Simulation summary

the gas-phase protolysis W(NH2)3Cl3 + NH3 → W(NH2)4Cl2 + HCl by ωB97X-D3(BJ) => new W–N bond length in the first product 1.95 Å, Mayer bond order (MBO) of the newly formed W–N bond in the first product 1.36, first product's Hirshfeld charge on tungsten 0.67 e, r_H–Cl (new bond in product 2) 1.28 Å, MBO(H–Cl) for the new bond in the second product 0.99
WO2(OH)-NHWO2OH in an aqueous medium, before any attack on the bond shown by the dash by B3LYP-D4/C-PCM => W–N_LG distance (LG: leaving group) 1.965 Å